Relaxed structures from a DFT study of N on O's site near the interface of Al2O3 on Al0.25Ga0.75N(0001)

They can include metastable forms and reference structures, such as a clean host or a free molecule. Learned potentials proposed many of the starting structures, and made any amorphous part.

A periodic cell (Al71Ga56H4N76O78, charge +2, net moment 1 μB), relaxed in r2SCAN:
285
Lattice="11.4785 0 0 -0.4415 11.47 0 -0.3357 -0.4538 23.5157" pbc="T T T"
N 3.495 0.892 0.012
N 5.583 3.18 0.045
N 2.536 3.994 0.113
N 10.956 4.79 0.129
N 7.853 5.495 0.083
N 0.797 10.094 0.067
N 0.355 1.682 0.209
N 8.729 2.398 0.174
N 4.712 6.291 0.215
N 6.919 8.592 0.198
N 6.538 0.166 0.328
N 1.738 7.082 0.28
N 10.045 7.843 0.332
N 3.948 9.334 0.265
N 9.113 10.92 0.344
Al 5.177 1.457 0.732
Ga 2.18 2.179 0.724
Ga 7.359 3.722 0.704
Ga 10.48 3.005 0.767
Ga 4.321 4.467 0.771
Ga 1.229 5.254 0.805
Ga 9.579 6.001 0.82
Ga 6.543 6.762 0.789
Ga 2.562 10.628 0.76
Ga 10.954 11.339 0.816
Al 8.285 0.719 0.896
Al 3.487 7.576 0.851
Ga 0.358 8.354 0.854
Ga 8.668 9.089 0.907
Al 5.666 9.839 0.869
N 5.171 1.396 2.681
N 2.152 2.171 2.703
N 10.514 2.971 2.723
N 7.398 3.727 2.704
N 4.315 4.492 2.731
N 6.522 6.8 2.746
N 3.397 7.563 2.739
N 2.55 10.673 2.725
N 8.239 0.686 2.78
N 1.242 5.306 2.76
N 9.613 6.016 2.775
N 0.395 8.309 2.798
N 8.724 9.094 2.829
N 5.66 9.898 2.76
N 10.945 11.373 2.763
Al 6.501 0.188 3.348
Al 3.44 0.935 3.334
Ga 5.636 3.197 3.32
Ga 2.547 3.978 3.341
Ga 3.865 9.367 3.344
Ga 0.367 1.7 3.354
Ga 8.735 2.477 3.363
Ga 10.954 4.751 3.379
Ga 7.833 5.507 3.359
Ga 4.75 6.286 3.35
Al 1.683 7.047 3.374
Ga 10.072 7.81 3.381
Ga 6.95 8.581 3.405
Ga 0.808 10.117 3.394
Ga 9.162 10.894 3.399
N 6.523 0.185 5.265
N 3.404 0.9 5.258
N 0.315 1.726 5.321
N 8.783 2.479 5.343
N 5.643 3.221 5.287
N 2.544 3.981 5.299
N 10.93 4.712 5.345
N 7.812 5.551 5.319
N 4.794 6.319 5.314
N 1.666 7.041 5.277
N 10.037 7.844 5.339
N 3.837 9.391 5.303
N 0.827 10.13 5.348
N 6.989 8.566 5.365
N 9.169 10.846 5.371
Ga -0.08 -0.077 5.949
Ga 8.285 0.686 5.928
Ga 5.167 1.441 5.891
Ga 2.101 2.199 5.938
Al 10.514 2.967 5.939
Ga 7.409 3.746 5.908
Ga 4.316 4.516 5.883
Ga 1.226 5.261 5.942
Ga 9.609 6.031 5.91
Al 6.527 6.81 5.905
Ga 3.429 7.584 5.911
Ga 0.349 8.33 5.931
Al 8.734 9.083 5.923
Ga 5.628 9.863 5.9
Al 2.552 10.635 5.921
N 4.27 4.505 7.831
N 6.53 6.816 7.801
N 8.755 9.094 7.833
N 2.571 10.612 7.83
N -0.048 -0.045 7.926
N 5.15 1.459 7.857
N 2.06 2.236 7.926
N 10.509 2.918 7.862
N 7.433 3.718 7.877
N 1.258 5.235 7.927
N 9.621 6.019 7.861
N 3.436 7.628 7.872
N 0.351 8.322 7.888
N 5.58 9.872 7.864
N 8.286 0.714 7.965
Ga 6.451 0.183 8.445
Al 8.763 2.504 8.415
Ga 5.619 3.253 8.43
Ga 4.756 6.303 8.416
Ga 6.96 8.618 8.434
Ga 3.384 0.928 8.505
Al 0.34 1.699 8.534
Al 2.575 3.979 8.473
Ga 10.921 4.741 8.492
Ga 7.844 5.545 8.456
Ga 1.685 7.06 8.498
Ga 10.069 7.79 8.501
Al 3.851 9.376 8.47
Ga 0.818 10.095 8.531
Ga 9.232 10.855 8.454
N 4.769 6.282 10.345
N 8.783 2.503 10.356
N 5.596 3.283 10.376
N 2.655 3.988 10.389
N 7.821 5.555 10.413
N 6.939 8.709 10.373
N 3.86 9.424 10.375
N 6.455 0.214 10.491
N 3.369 0.893 10.484
N 0.307 1.691 10.493
N 10.882 4.715 10.469
N 1.698 7.043 10.478
N 10.065 7.77 10.455
N 0.847 10.056 10.505
N 9.214 10.892 10.486
Ga 8.274 0.699 10.569
Ga 7.378 3.758 10.893
Ga 1.244 5.217 10.881
Ga 5.104 1.539 11.029
Al 10.492 2.96 11.03
Al 4.373 4.573 11.004
Ga 6.502 6.872 10.955
Ga 3.495 7.602 10.978
Ga 8.741 9.086 11.004
Al 5.594 9.894 10.999
Ga 2.093 2.244 11.063
Ga 0.345 8.262 11.14
Al 2.554 10.602 11.108
Ga -0.033 -0.162 11.19
Ga 9.55 6.018 11.177
O 7.326 3.359 12.722
O 1.181 5.011 12.712
O 6.609 7.342 12.721
O 5.364 9.922 12.743
O 10.414 3.016 12.849
O 4.716 4.742 12.784
O 3.876 7.49 12.785
O 9.055 8.964 12.825
O 4.751 2.003 12.851
O 2.582 10.775 12.912
O 1.892 2.438 12.986
O 9.008 6.083 13.016
O 0.237 7.878 13.042
O -0.285 10.748 12.994
H 8.578 0.452 13.459
Al 5.692 3.362 13.642
Al 8.162 7.632 13.564
Al 8.772 2.972 13.688
Al 0.54 3.59 13.66
Al 5.341 8.282 13.706
Al 3.986 6.051 13.814
Al 0.85 6.383 13.787
Al 4.154 10.705 13.834
Al 3.329 2.139 13.993
Al 10.577 9.151 13.957
O 8.751 1.109 14.151
Al 1.145 11.142 14.174
O -0.346 5.36 14.6
O 2.406 6.15 14.679
O 5.466 0.403 14.832
Al 9.357 5.711 14.821
O 6.973 8.562 14.756
O 4.24 3.433 14.897
O 5.126 6.768 14.91
O 4.265 9.292 14.869
O 3.054 0.685 15.016
O 0.46 0.803 15.024
O 9.613 7.604 14.978
O 6.846 2.815 15.053
O 9.081 3.921 15.073
O 0.687 9.655 15.102
O 9.438 10.186 15.089
Al 10.251 0.395 15.167
O 0.864 3.349 15.381
Al 6.896 1.066 15.517
O 7.526 5.819 15.501
Al 7.984 9.552 15.863
Al 6.521 7.217 16.013
Al 7.53 4.125 16.208
Al -0.135 4.697 16.33
O 7.262 11.088 16.35
Al 4.388 0.752 16.412
O 10.13 1.422 16.533
Al 0.52 1.925 16.507
Al 2.319 6.282 16.466
Al 4.338 3.82 16.64
Al 4.068 9.036 16.572
N 2.479 8.114 16.674
O 9.728 5.69 16.794
Al 0.94 9.179 16.784
Al 9.65 7.474 16.927
O 0.723 6.037 16.962
O 7.988 8.166 16.97
O 6.071 1.333 17.085
O 3.754 2.258 17.229
O 5.947 4.372 17.216
O 5.354 7.951 17.227
O 3.272 5.072 17.316
O 10.764 8.814 17.306
O 3.944 10.66 17.311
O -0.216 3.36 17.536
O 8.494 3.703 17.683
O 1.358 1.165 17.859
Al 9.609 2.371 17.927
Al 7.134 0.296 17.957
O 1.554 9.788 18.393
O 8.499 1.084 18.615
Al 9.091 5.246 18.57
O 9.724 7.102 18.851
Al 5.071 7.568 18.944
Al 3.423 2.273 18.983
Al 10.245 9.183 19.011
Al 1.483 -0.086 19.086
Al 5.93 4.558 19.054
O 5.878 10.697 19.087
O 2.128 3.538 19.233
O 3.725 8.703 19.224
O 8.642 10.008 19.188
Al 4.05 10.553 19.218
O -0.662 10.884 19.236
Al 0.282 3.336 19.329
Al 2.926 5.208 19.255
O 4.665 5.898 19.29
O 10.558 2.028 19.448
O 1.701 6.55 19.369
O 3.365 0.525 19.451
O 10.661 4.826 19.465
Al 1.928 8.354 19.549
Al 9.829 0.374 19.583
O 4.887 3.188 19.565
O 7.548 5.133 19.582
Al -0.174 6.549 19.686
Al 7.082 9.602 19.744
O 6.487 8.004 19.82
O 0.106 8.395 19.959
O 1.569 -0.338 21.025
O 6.725 1.966 21.243
O 0.538 3.507 21.214
O 3.055 5.024 21.169
O 3.963 10.516 21.171
O 9.282 0.519 21.301
O 3.419 2.2 21.377
O 5.806 4.685 21.449
O 2.038 8.59 21.356
Al 5.267 2.857 21.483
O 8.936 3.758 21.479
Al 7.6 5.051 21.535
O 10.803 6.262 21.45
O 7.216 9.678 21.51
Al 3.167 0.366 21.553
O 8.015 6.844 21.615
O 4.807 7.554 21.599
O 10.005 9.19 21.613
Al 0.46 9.526 21.634
Al 2.234 3.545 21.746
Al 10.593 4.448 21.735
Al 8.34 2.031 21.796
Al 6.615 7.987 21.768
Al 4.468 5.808 21.866
Al 3.66 8.917 21.919
Al 9.63 7.449 22.02
Al 8.734 10.388 22.043
H 0.01 1.204 22.703
H 6.242 -0.305 22.818
H 1.367 6.652 22.775

A periodic cell (Al71Ga56H4N76O78, charge +2, net moment 1 μB), relaxed in r2SCAN:
285
Lattice="11.4785 0 0 -0.4415 11.47 0 -0.3357 -0.4538 23.5157" pbc="T T T"
N 3.474 0.861 0.018
N 5.553 3.157 0.038
N 0.764 10.057 0.044
N 2.503 3.976 0.139
N 10.928 4.772 0.142
N 7.816 5.474 0.069
N 0.333 1.661 0.2
N 8.7 2.385 0.174
N 4.684 6.267 0.174
N 6.888 8.573 0.187
N 6.513 0.146 0.322
N 1.708 7.057 0.281
N 10.004 7.833 0.323
N 3.922 9.31 0.253
N 9.088 10.894 0.309
Al 5.153 1.437 0.737
Ga 2.16 2.153 0.731
Ga 7.324 3.7 0.707
Ga 10.456 2.981 0.771
Ga 4.299 4.45 0.769
Ga 1.202 5.235 0.826
Ga 9.544 5.984 0.822
Ga 6.503 6.744 0.777
Al 3.464 7.549 0.839
Ga 2.539 10.6 0.759
Ga 10.926 11.319 0.797
Al 8.262 0.698 0.885
Ga 0.325 8.323 0.851
Ga 8.631 9.075 0.906
Al 5.638 9.82 0.865
N 5.152 1.378 2.676
N 2.133 2.15 2.703
N 10.498 2.953 2.717
N 7.377 3.711 2.695
N 4.296 4.475 2.726
N 6.499 6.78 2.734
N 3.377 7.54 2.728
N 5.638 9.875 2.75
N 2.527 10.65 2.717
N 10.927 11.353 2.741
N 8.225 0.664 2.761
N 1.219 5.287 2.771
N 9.591 5.999 2.769
N 0.37 8.288 2.79
N 8.703 9.074 2.818
Al 6.485 0.167 3.336
Al 3.423 0.914 3.333
Ga 5.617 3.18 3.321
Ga 2.529 3.958 3.344
Ga 3.846 9.344 3.341
Ga 0.347 1.678 3.354
Ga 8.717 2.458 3.354
Ga 10.93 4.731 3.386
Ga 7.811 5.489 3.359
Ga 4.73 6.268 3.352
Al 1.663 7.03 3.375
Ga 10.048 7.792 3.385
Ga 6.931 8.561 3.403
Ga 0.785 10.097 3.39
Ga 9.146 10.873 3.392
N 6.512 0.165 5.236
N 3.392 0.884 5.253
N 0.302 1.708 5.317
N 8.775 2.464 5.314
N 5.635 3.206 5.281
N 2.53 3.965 5.301
N 10.915 4.694 5.348
N 7.803 5.534 5.314
N 4.78 6.302 5.314
N 1.651 7.024 5.276
N 10.024 7.826 5.34
N 3.824 9.371 5.296
N 0.811 10.112 5.34
N 9.164 10.823 5.346
N 6.98 8.547 5.358
Ga 8.278 0.668 5.909
Ga 5.167 1.418 5.881
Ga 2.087 2.182 5.938
Al 10.496 2.947 5.946
Ga 7.41 3.723 5.907
Ga 4.306 4.494 5.885
Ga 1.21 5.245 5.946
Ga 9.597 6.015 5.921
Al 6.518 6.791 5.9
Ga 3.413 7.568 5.91
Ga 0.337 8.314 5.934
Al 8.725 9.073 5.929
Ga 5.62 9.854 5.892
Al 2.538 10.619 5.911
Ga 11.38 -0.095 5.952
N 5.166 1.439 7.833
N 4.262 4.484 7.836
N 6.526 6.791 7.792
N 8.752 9.088 7.839
N 5.579 9.863 7.844
N 2.56 10.6 7.816
N -0.057 -0.059 7.92
N 8.291 0.698 7.871
N 2.056 2.226 7.931
N 10.5 2.899 7.867
N 7.448 3.696 7.867
N 1.244 5.223 7.932
N 9.621 6.009 7.874
N 3.419 7.612 7.875
N 0.348 8.309 7.895
Ga 5.638 3.229 8.404
Ga 4.75 6.288 8.392
Ga 6.949 8.602 8.407
Al 3.852 9.373 8.443
Ga 6.509 0.18 8.458
Ga 3.405 0.916 8.47
Al 0.33 1.681 8.529
Al 8.75 2.436 8.45
Al 2.56 3.974 8.475
Ga 10.91 4.714 8.508
Ga 7.843 5.52 8.456
Ga 1.667 7.04 8.513
Ga 10.064 7.786 8.507
Ga 0.806 10.089 8.523
Ga 9.195 10.886 8.484
N 8.781 2.447 10.343
N 5.634 3.269 10.348
N 4.755 6.269 10.323
N 3.856 9.416 10.346
N 6.477 0.189 10.414
N 3.4 0.892 10.448
N 2.636 3.996 10.409
N 7.822 5.55 10.42
N 6.919 8.675 10.353
N 9.225 10.885 10.449
N 0.316 1.673 10.505
N 10.877 4.694 10.497
N 1.684 7.022 10.521
N 10.078 7.767 10.482
N 0.859 10.045 10.509
Ga 7.435 3.719 10.888
Al 4.395 4.537 10.93
Ga 6.485 6.854 10.929
Ga 3.494 7.606 10.926
Ga 8.72 9.103 10.912
Al 5.598 9.91 10.94
Ga 5.169 1.505 10.956
Ga 2.115 2.214 10.99
Al 10.452 2.921 11.031
Ga 1.215 5.205 10.966
Ga 8.273 0.673 11.064
Al 2.568 10.61 11.074
Ga -0.046 -0.193 11.169
Ga 9.547 6.013 11.171
Ga 0.358 8.265 11.173
H 8.206 0.635 12.596
O 7.453 3.48 12.749
O 4.755 4.695 12.705
O 6.488 7.292 12.733
O 3.867 7.516 12.749
O 5.361 9.94 12.692
O 4.894 1.995 12.805
O 1.046 5.021 12.84
O 8.897 8.982 12.764
O 10.446 2.967 12.86
O 2.612 10.839 12.866
O 1.998 2.412 12.955
O 9.023 6.168 13.043
O -0.197 10.656 13.048
O 0.235 7.941 13.168
Al 8.026 7.647 13.521
Al 0.608 3.412 13.552
Al 5.829 3.387 13.603
Al 4.008 6.005 13.629
Al 5.263 8.376 13.661
Al 8.824 2.969 13.838
Al 10.375 9.174 13.752
Al 4.231 10.859 13.753
Al 3.486 2.179 13.899
Al 0.964 6.439 13.959
Al 1.692 -0.252 14.174
O 8.822 1.326 14.572
O 2.581 6.14 14.68
O 5.685 0.424 14.771
Al 9.377 5.918 14.816
O 6.849 8.533 14.767
O 4.134 9.381 14.786
O 3.263 0.735 14.906
O 4.365 3.428 14.867
O 5.028 6.622 14.941
O 0.526 0.814 15.039
O 6.982 2.965 15.035
O -0.28 5.83 14.988
O 9.36 7.764 15.011
O 9.378 4.086 15.126
O 9.575 10.203 15.065
Al 10.25 0.462 15.206
O 0.677 3.35 15.299
Al 7.197 1.061 15.391
O 7.568 5.825 15.574
O 1.41 10.014 15.551
Al 8.073 9.469 15.785
Al 10.965 4.484 16.134
Al 6.501 7.202 16.06
Al 3.688 6.52 16.236
Al 3.105 9.626 16.154
Al 4.627 0.842 16.309
Al 7.488 4.16 16.291
O 7.385 10.993 16.349
Al 0.582 1.928 16.558
Al 4.394 3.776 16.627
O 10.346 1.286 16.744
O 1.235 7.649 16.72
N 2.56 7.909 16.693
Al 0.579 9.321 16.947
O 6.263 1.369 16.963
O 9.825 5.808 17.011
O 7.804 8.175 17.035
O 3.821 2.221 17.159
O 3.34 5.074 17.227
O 5.145 7.349 17.204
Al 9.45 7.527 17.172
O 3.838 10.802 17.23
O 5.959 4.341 17.288
O 10.435 8.984 17.416
O -0.184 3.43 17.532
O 8.569 3.714 17.652
Al 7.208 0.248 17.875
O 1.47 1.277 17.987
Al 9.627 2.343 17.952
O 1.515 9.801 18.38
O 8.486 1.114 18.624
Al 9.063 5.205 18.657
Al 3.279 2.209 18.853
Al 5 7.52 18.939
O 9.637 7.202 19.033
O 5.828 10.715 18.99
Al 5.848 4.514 19.147
Al 4.021 10.549 19.148
Al 1.479 -0.078 19.165
O 2.087 3.57 19.155
Al 2.868 5.2 19.214
O 3.69 8.708 19.191
Al 0.27 3.375 19.344
O 1.593 6.514 19.276
Al 10.12 9.208 19.253
O 8.558 10.094 19.276
O -0.681 10.909 19.294
O 4.577 5.867 19.397
O 3.348 0.5 19.487
O 10.556 2.064 19.471
O 4.774 3.128 19.543
O 10.637 4.858 19.504
Al 1.92 8.322 19.515
Al 9.8 0.408 19.609
O 7.509 5.086 19.593
Al 6.98 9.636 19.748
Al -0.218 6.575 19.78
O 6.428 8.022 19.765
O 0.121 8.413 19.973
O 1.575 -0.377 21.049
O 6.692 1.968 21.228
O 0.523 3.515 21.214
O 2.962 5.021 21.169
O 3.966 10.494 21.162
O 9.251 0.535 21.317
O 2.047 8.531 21.332
O 3.366 2.183 21.427
O 5.759 4.639 21.395
Al 5.199 2.807 21.461
O 8.914 3.752 21.481
O 10.774 6.264 21.503
O 9.919 9.163 21.497
O 7.125 9.682 21.511
Al 3.176 0.347 21.562
Al 7.553 5.019 21.561
O 7.952 6.824 21.597
O 4.786 7.537 21.58
Al 0.491 9.485 21.639
Al 8.298 2.031 21.807
Al 2.205 3.534 21.787
Al 10.571 4.433 21.768
Al 4.415 5.785 21.808
Al 6.568 7.977 21.763
Al 3.654 8.903 21.91
Al 9.558 7.432 22.021
Al 8.666 10.382 22.01
H -0.01 1.19 22.693
H 6.206 -0.328 22.812
H 1.341 6.614 22.776

A periodic cell (Al71Ga56H4N76O78, net moment 1 μB), relaxed in r2SCAN:
285
Lattice="11.4785 0 0 -0.4415 11.47 0 -0.3357 -0.4538 23.5157" pbc="T T T"
N 3.483 0.86 0.016
N 0.782 10.051 0.042
N 5.563 3.151 0.051
N 2.517 3.973 0.142
N 10.936 4.753 0.135
N 7.826 5.463 0.082
N 0.345 1.654 0.2
N 8.708 2.373 0.173
N 4.697 6.266 0.167
N 6.902 8.574 0.201
N 6.522 0.144 0.328
N 1.723 7.053 0.288
N 10.014 7.822 0.307
N 3.938 9.309 0.259
N 9.099 10.894 0.329
Al 5.158 1.434 0.733
Ga 2.172 2.149 0.723
Ga 7.334 3.692 0.7
Ga 2.548 10.597 0.747
Ga 10.463 2.974 0.762
Ga 4.312 4.452 0.759
Ga 1.205 5.229 0.811
Ga 9.559 5.979 0.804
Ga 6.516 6.74 0.769
Al 3.478 7.548 0.83
Ga 0.329 8.318 0.835
Ga 10.944 11.309 0.79
Al 8.27 0.693 0.887
Ga 8.653 9.064 0.897
Al 5.651 9.819 0.866
N 5.156 1.379 2.68
N 2.139 2.152 2.703
N 10.504 2.95 2.715
N 7.385 3.709 2.699
N 4.303 4.478 2.724
N 6.506 6.783 2.733
N 3.386 7.544 2.725
N 2.535 10.655 2.715
N 10.936 11.356 2.741
N 8.228 0.666 2.766
N 1.226 5.288 2.765
N 9.6 5.999 2.764
N 0.377 8.291 2.785
N 8.713 9.075 2.818
N 5.645 9.881 2.754
Al 6.489 0.173 3.34
Al 3.428 0.917 3.334
Ga 5.622 3.182 3.317
Ga 2.536 3.961 3.337
Ga 7.819 5.49 3.35
Ga 4.736 6.27 3.345
Ga 3.852 9.35 3.336
Ga 0.355 1.68 3.353
Ga 8.725 2.459 3.355
Ga 10.937 4.731 3.376
Al 1.67 7.033 3.363
Ga 10.057 7.792 3.377
Ga 6.938 8.565 3.395
Ga 0.793 10.1 3.385
Ga 9.154 10.876 3.386
N 6.513 0.178 5.243
N 3.394 0.895 5.257
N 0.306 1.718 5.317
N 8.781 2.471 5.317
N 5.633 3.212 5.279
N 2.534 3.971 5.295
N 10.921 4.699 5.34
N 7.805 5.54 5.31
N 4.781 6.31 5.306
N 1.655 7.035 5.266
N 10.027 7.834 5.335
N 3.826 9.386 5.294
N 0.816 10.125 5.337
N 9.167 10.836 5.345
N 6.98 8.559 5.352
Ga 8.28 0.678 5.919
Ga 5.165 1.429 5.895
Ga 2.088 2.192 5.947
Ga 7.408 3.727 5.902
Ga 4.307 4.503 5.886
Ga 1.215 5.254 5.938
Ga 9.603 6.018 5.913
Al 6.518 6.801 5.889
Ga 3.417 7.58 5.904
Ga 0.342 8.328 5.926
Al 8.727 9.085 5.92
Ga 5.62 9.866 5.898
Al 2.539 10.632 5.919
Ga 11.384 -0.083 5.957
Al 10.501 2.956 5.95
N 4.26 4.499 7.833
N 6.519 6.809 7.775
N 8.746 9.11 7.823
N 2.559 10.622 7.826
N -0.058 -0.04 7.923
N 8.287 0.716 7.884
N 5.157 1.455 7.85
N 2.051 2.243 7.936
N 10.504 2.915 7.871
N 7.439 3.7 7.856
N 1.251 5.24 7.912
N 9.625 6.011 7.863
N 3.424 7.635 7.861
N 0.348 8.332 7.879
N 5.576 9.884 7.851
Ga 5.631 3.248 8.425
Ga 7.832 5.527 8.426
Ga 4.743 6.306 8.395
Ga 6.947 8.616 8.401
Ga 6.501 0.201 8.482
Ga 3.392 0.94 8.505
Al 8.753 2.461 8.46
Al 2.556 3.993 8.49
Ga 10.932 4.73 8.518
Ga 1.671 7.059 8.499
Ga 10.061 7.802 8.477
Al 3.847 9.391 8.457
Ga 0.804 10.108 8.54
Ga 9.197 10.902 8.492
Al 0.328 1.696 8.557
N 8.789 2.489 10.348
N 4.743 6.292 10.319
N 6.918 8.688 10.339
N 6.465 0.214 10.447
N 5.62 3.295 10.367
N 2.631 4.024 10.405
N 7.798 5.554 10.364
N 10.063 7.785 10.426
N 3.85 9.441 10.36
N 3.371 0.928 10.482
N 0.302 1.69 10.527
N 10.916 4.722 10.509
N 1.689 7.063 10.463
N 0.852 10.071 10.519
N 9.223 10.908 10.454
Ga 7.425 3.743 10.909
Ga 6.478 6.861 10.915
Ga 8.722 9.117 10.9
Ga 5.14 1.539 11.002
Al 4.375 4.569 10.963
Ga 1.256 5.274 11.026
Ga 3.479 7.624 10.952
Al 5.6 9.913 10.952
Ga 8.278 0.707 11.055
Ga 2.083 2.272 11.065
Al 10.464 2.958 11.07
Ga 9.541 6.021 11.081
Ga 0.346 8.268 11.143
Al 2.558 10.637 11.108
Ga -0.048 -0.18 11.224
H 8.254 0.734 12.589
O 4.696 4.746 12.734
O 6.465 7.288 12.713
O 8.901 8.989 12.74
O 5.383 9.883 12.697
O 4.819 2.062 12.829
O 7.414 3.458 12.765
O 3.798 7.495 12.774
O 10.421 3.071 12.886
O 1.31 5.225 12.88
O 8.884 6.065 12.86
O 2.639 10.863 12.903
O 1.913 2.571 12.985
O 0.174 7.949 13.023
O -0.204 10.664 13.095
Al 8.021 7.637 13.458
Al 5.774 3.427 13.63
Al 0.549 3.75 13.661
Al 3.826 5.99 13.706
Al 5.239 8.284 13.703
Al 4.262 10.794 13.741
Al 8.791 2.847 13.818
Al 10.403 9.115 13.762
Al 3.39 2.276 13.923
Al 0.83 6.688 14.237
Al 1.708 -0.244 14.277
O 8.782 1.226 14.599
O -0.394 5.387 14.601
Al 9.269 5.689 14.556
O 9.362 7.529 14.742
O 5.618 0.423 14.77
O 6.86 8.5 14.771
O 4.194 9.361 14.799
O 4.306 3.524 14.884
O 2.498 6.264 14.868
O 4.972 6.657 14.945
O 3.167 0.87 14.956
O 6.908 2.908 15.039
O 0.465 0.713 15.15
O 9.514 10.076 15.121
O 9.246 3.942 15.174
Al 10.206 0.36 15.305
Al 7.13 1.048 15.408
O 0.674 3.29 15.371
O 7.557 5.727 15.476
O 0.183 7.723 15.609
O 1.565 10.028 15.571
Al 7.972 9.48 15.842
Al 6.613 7.143 16.057
Al 10.884 4.409 16.153
Al 3.195 9.592 16.19
Al 4.553 0.879 16.305
Al 7.51 4.102 16.287
Al 3.661 6.65 16.325
O 7.311 10.989 16.4
Al 9.938 7.568 16.498
Al 0.543 1.877 16.599
Al 4.381 3.834 16.648
O 10.271 1.272 16.801
Al 0.849 8.901 16.805
N 2.566 8.004 16.906
O 8.098 8.055 16.887
O 6.215 1.38 16.974
O 10.012 5.835 16.986
O 3.804 2.275 17.175
O 5.294 7.328 17.238
O 3.875 10.828 17.239
O 5.976 4.335 17.29
O 3.372 5.141 17.292
O 10.669 8.847 17.491
O -0.224 3.388 17.574
O 8.598 3.802 17.687
Al 7.152 0.285 17.919
O 1.465 1.284 18.043
Al 9.595 2.379 18.017
O 1.566 9.764 18.411
O 8.444 1.13 18.673
Al 9.124 5.406 18.668
Al 3.255 2.203 18.859
Al 5.062 7.508 18.958
O 5.824 10.713 19.028
Al 1.451 -0.151 19.131
Al 5.879 4.514 19.139
Al 4.008 10.538 19.137
O 2.09 3.579 19.175
Al 2.879 5.211 19.204
O 3.754 8.688 19.213
Al 10.126 9.084 19.167
O 8.568 10.051 19.234
O 1.595 6.508 19.286
O 9.661 7.132 19.282
O -0.694 10.847 19.306
Al 0.27 3.336 19.362
O 3.372 0.503 19.502
O 10.541 2.03 19.51
O 4.607 5.87 19.451
Al 1.946 8.322 19.498
Al 9.802 0.356 19.588
O 4.789 3.132 19.552
O 10.66 4.826 19.579
O 7.521 5.113 19.607
O 6.478 8.023 19.794
Al 7 9.647 19.767
Al -0.18 6.561 19.86
O 0.147 8.406 20.041
O 1.582 -0.387 21.049
O 6.691 1.939 21.244
O 0.537 3.45 21.24
O 2.965 5.022 21.181
O 3.981 10.494 21.179
O 9.25 0.506 21.313
O 2.084 8.517 21.337
O 3.382 2.181 21.437
Al 5.207 2.8 21.442
O 5.775 4.618 21.422
Al 3.18 0.34 21.531
O 8.912 3.731 21.496
Al 7.566 5.01 21.544
O 7.146 9.685 21.531
O 10.857 6.23 21.593
O 7.959 6.804 21.641
O 4.82 7.538 21.601
O 9.934 9.154 21.562
Al 0.494 9.466 21.608
Al 10.585 4.408 21.732
Al 8.308 2.007 21.794
Al 2.219 3.527 21.782
Al 4.435 5.784 21.78
Al 6.597 7.974 21.769
Al 3.678 8.9 21.906
Al 9.589 7.409 21.974
Al 8.696 10.366 22.026
H 0.006 1.186 22.693
H 6.214 -0.329 22.818
H 1.348 6.609 22.783
